Simulation summary

| crystal | space group | case | functional | donor level (+/0) above E_v [eV] | donor level (+/0) below E_c [eV] |
|---|---|---|---|---|---|
| magnesium mercury sulfide MgHg2S3 | Cmc2_1, no. 36 | hydrogen interstitial (H_i) | DD-RSH-CAM | 2.19 | 0.01 |